Compound & Space group & System & Functional & Remark & Result \\
\hline
tetragonal Al1 Ga1 S4 Zn1 & I-4 & +1.2% biaxial strain in the (001) plane & r2SCAN+rVV10 & - & m_h* (harmonic average over directions) 0.641 m0 \\
cubic F3 H1 Li4 & Pm-3m & +1.5% uniaxial strain along [111], other dimensions held & GGA-PBEsol & - & m_h* (harmonic average over directions) 1.962 m0; E_strain 0.764 meV per atom; stress along the uniaxial loading direction (positive for tension) 2.044 GPa \\
orthorhombic zinc metatitanate & Pnma & on the lattice of CdTiO3 & GGA-PBEsol & - & m_h* (harmonic average over directions) 2.077 m0; median optical transition energy E_med 4.606 eV \\
KGeO2H & Cmcm & - & GGA-PBEsol & - & m_h* (harmonic average over directions) 1.238 m0 \\
In4SiO8 & C2/m & at 8 GPa & WC & doubtful & m_h* (harmonic average over directions) 4.088 m0 \\
tetragonal Ga2 S2 Te1 & I41md & -1% biaxial strain in the (110) plane & GGA-PBEsol & - & m_h* (harmonic average over directions) 0.492 m0; E_strain 1.092 meV per atom; ⟨σ_∥⟩ (tension positive) -0.556 GPa \\
monoclinic C6 Ge6 Si3 Sn1 & Pm & +2% biaxial strain in the (001) plane, other dimensions held & GGA-PBEsol & doubtful: the gap is so narrow that the bands may be inverted & m_h* (harmonic average over directions) 0.450 m0 \\
MgPb5Se2Te4 & P3m1 & - & r²SCAN & - & m_h* (harmonic average over directions) 0.256 m0; C11 42.85 GPa; C12 45.93 GPa; C13 10.04 GPa; C33 94.34 GPa \\
monoclinic Hf1 O5 Pb1 Si1 & C2/c & +1.5% biaxial strain in the (100) plane & r²SCAN & - & m_h* (harmonic average over directions) 1.466 m0; ⟨σ_∥⟩ (tension positive) 4.482 GPa \\
monoclinic C4H7I2NTe2 & Cc & +3.6% uniaxial strain along [001], other dimensions held & GGA-PBEsol & - & m_h* (harmonic average over directions) 3.085 m0 \\
triclinic Br1 Cu2 Ga4 I1 S6 & P1 & at 6 GPa & GGA-PBEsol & doubtful & m_h* (harmonic average over directions) 0.500 m0 \\
CS2 & Cmce & - & LDA & doubtful: it relaxed to a cell whose proportions differ from the given one's by over 8% & m_h* (harmonic average over directions) 0.976 m0 \\